Calculated properties

Ta4BP (P4/mcc) by DFT-r2SCAN -> interband imaginary permittivity ε″ at 0.5 eV 59, interband imaginary permittivity ε″ at 0.75 eV 47, interband imaginary permittivity ε″ at 1 eV 43, interband imaginary permittivity ε″ at 1.25 eV 37, interband imaginary permittivity ε″ at 1.5 eV 33, interband imaginary permittivity ε″ at 2 eV 24
C14H12ClNO2S (P-1) by r²SCAN with spin–orbit coupling -> valence-band spin splitting 0.00 meV, valence-band linear Rashba/Dresselhaus spin-splitting coefficient 0.00 eV Å, spin-splitting energy ΔE (CB) 0.00 meV, conduction-band spin-splitting coefficient α 0.00 eV Å
Sc4MgRh2Pd (R-3m) by DFT-r2SCAN -> ε_1 at 633 nm -0.32, Im(ε) at 633 nm 11
LaHfIr2Al (I-4m2) by DFT-r2SCAN -> La-5d N(E_F) per eV per La atom 0.73, La-4f N(E_F) per eV per La atom 0.091, Hf-5d N(E_F) per eV per Hf atom 0.64, Ir-5d N(E_F) per eV per Ir atom 0.35, Al-3p N(E_F) per eV per Al atom 0.56
ZrVO4 (C2/m) by r²SCAN+U -> average spin moment per V atom including induced moments 1 μB
Zn2MnTe3 (Cc) by r²SCAN+rVV10 -> E_hull 17 meV per atom, cohesive energy E_c 2.92 eV/atom, density 5.42 g cm⁻³, formation energy E_f calculated with spin–orbit coupling (SOC) -0.519 eV/atom
SrLaGaGe (Amm2) by DFT-r2SCAN -> interband imaginary permittivity ε″ at 3 eV 12, interband imaginary permittivity ε″ at 5 eV 8.1
stannite Cu2HgSiTe4 (I-42m) by r²SCAN+rVV10 shifted to the HSE06 gap -> index of refraction at 589 nm for light polarized perpendicular to the c-axis 4.13, c-axis refractive index at 589 nm 4.26
Sr2CaTi3O9 (P4/mmm) by DFT-r2SCAN -> CBM effective mass 0.69 m0
VWMo (I4mm) by DFT-r2SCAN -> interband imaginary permittivity ε″ at 0.5 eV 70, interband imaginary permittivity ε″ at 0.75 eV 40, interband imaginary permittivity ε″ at 1 eV 37, interband imaginary permittivity ε″ at 1.25 eV 37, interband imaginary permittivity ε″ at 1.5 eV 31, interband imaginary permittivity ε″ at 2 eV 25
Ba4Bi2O (I4/mmm) by r²SCAN+rVV10 -> m* of holes parallel to the (001) plane 0.23 m0, c-axis hole effective mass 6.5 m0
NdRhIn (P-62m) by DFT-r2SCAN -> shear modulus μ 31.0 GPa, modulus of elasticity in tension 84.1 GPa, Poisson ratio (ν) 0.36, density 8.95 g cm⁻³, B 98.4 GPa, elastic anisotropy index Aᵁ 0.46; vs observed: density = 9.1 g/cm³ (Fe2P type)
Pt7GaGe2Bi2 (I4/mmm) by DFT-r2SCAN -> interband imaginary permittivity ε″ at 0.5 eV 95, interband imaginary permittivity ε″ at 0.75 eV 45, interband imaginary permittivity ε″ at 1 eV 30, interband imaginary permittivity ε″ at 1.25 eV 32, interband imaginary permittivity ε″ at 1.5 eV 27, interband imaginary permittivity ε″ at 2 eV 24
ZrSnSeS3 (Pmn2_1) by r²SCAN+rVV10 -> CBM effective mass 0.54 m0
Sc6SnSi2Se3 (C2/m) by DFT-r2SCAN -> per-atom electron population of the occupied Sc(3d) states 1.8, band center ε_3d − E_F of occupied Sc states -2.33 eV, per-atom electron population of the occupied Sn(5s) states 1.5, band center ε_5s − E_F of occupied Sn states -7.34 eV, per-atom electron population of the occupied Sn(5p) states 3.2, band center ε_5p − E_F of occupied Sn states -1.75 eV
Ba3SrBi2S (Immm) by r²SCAN+rVV10 -> 44 component of the elastic stiffness tensor in Voigt notation 11.7 GPa, 55 component of the elastic stiffness tensor in Voigt notation 10.7 GPa, 66 component of the elastic stiffness tensor in Voigt notation 12.9 GPa
C6H6AgNO3S (P21/c) by r²SCAN+rVV10 -> 46 component of the elastic stiffness tensor in Voigt notation 1.1 GPa
TmNi4Cd (F-43m) by DFT-r2SCAN -> ratio of absorption cross-section to particle volume for a small sphere suspended in water at wavelengths of 400 to 700 nm 22 μm²/μm³, ratio of absorption cross-section to particle volume for a small sphere suspended in water at wavelengths of 700 to 1350 nm 4.0 μm²/μm³
NdCrOSe2 (C2/m) by DFT-r2SCAN -> shear modulus μ 55.2 GPa, modulus of elasticity in tension 140 GPa, Poisson ratio (ν) 0.27, density 6.62 g cm⁻³, B 100 GPa, elastic anisotropy index Aᵁ 0.14
Ag2PtF6 (R-3) by r²SCAN+rVV10 -> average volume of silver atoms by Bader partitioning 18.5 Å^3, average volume of platinum atoms by Bader partitioning 11.9 Å^3, average volume of fluorine atoms by Bader partitioning 12.2 Å^3
K3LaAc2S6 (C2/m) by r²SCAN+rVV10 -> mean Bader effective charge Q_B of K 0.81 e, mean Bader effective charge Q_B of La 1.93 e, mean Bader effective charge Q_B of Ac 2.06 e, mean Bader effective charge Q_B of S -1.41 e
PdAuGa3 (Immm) by DFT-r2SCAN -> ratio of absorption cross-section to particle volume for a small sphere suspended in water at wavelengths of 400 to 700 nm 13 μm²/μm³, ratio of absorption cross-section to particle volume for a small sphere suspended in water at wavelengths of 700 to 1350 nm 2.7 μm²/μm³
NaPr(SeO4)2 (P-1) by DFT-HSE06 (remark: 4f levels left out) -> calculated min. direct gap 5.86 eV
Ba2Mg3AgSn4 (P-4m2) by DFT-r2SCAN -> ΔH_f -0.49 eV/atom
C12H8MnN2Se3Sn (P-1) by r²SCAN+rVV10 -> CBM effective mass 10.00 m0
cubic strontium hafnium oxide (Pm-3m) by DFT-r2SCAN -> CBM effective mass 0.51 m0
Hf2MnCo (Fm-3m) by DFT-r2SCAN -> spectral reflectance R(λ) at 450 nm 49 %, spectral reflectance R(λ) at 550 nm 48 %, spectral reflectance R(λ) at 633 nm 49 %, spectral reflectance R(λ) at 650 nm 49 %
Li2CuAsO4 (Pmn2_1) by DFT-r2SCAN -> ΔH_f -1.63 eV/atom
SrP4 (P21/c) by r²SCAN+rVV10 -> E(VB) − E(VB−1) 0.81 eV
K3Au2 (Immm) by DFT-r2SCAN -> ε_1 at 633 nm 2.5, Im(ε) at 633 nm 4.9
Y2In5Sn (Pbam) by DFT-r2SCAN -> plasma energy ħω_p 5.22 eV, r.m.s. Fermi speed 8.07 ×10⁵ m/s, figure of merit ρ_0λ 15.9 ×10⁻¹⁶ Ω m², ω_p,min 4.98 eV, maximum plasma energy ħω_p 5.51 eV, ρλ along the most favorable axis 14.8 ×10⁻¹⁶ Ω m²
Ta4GaSi (P4/mcc) by DFT-r2SCAN -> interband imaginary permittivity ε″ at 3 eV 18, interband imaginary permittivity ε″ at 5 eV 9.9